| crystal | case | functional | remark | alloy formation energy referenced to the corresponding AlGa5Se6 and AlIn5Se6 sheets [meV per atom] |
|---|---|---|---|---|
| AlIn3Ga2Se6 | freestanding sheet | PBE+D3 | doubtful: it includes the strain energy of another functional's geometry | 4.383 |